## triclinic NaPSe₃ (100) [P1̄, triclinic], 11.8 Å film
r2SCAN results
mean distance to the nearest neighbour: 2.331 Å
distance between the film's outermost nuclei: 10.38 Å
shortest distance between two atoms: 2.119 Å